DFT results

DFT-r2SCAN predicts that tetragonal Zr$_2$Co$_2$Au (No. 127) has a ΔE$_f$ of -0.33 eV/atom.
BLYP predicts that Hf2AgCu (P4mm) (remark: doubtful: it includes the strain energy of another functional's geometry) has a ΔE$_f$ of -0.10 eV/atom.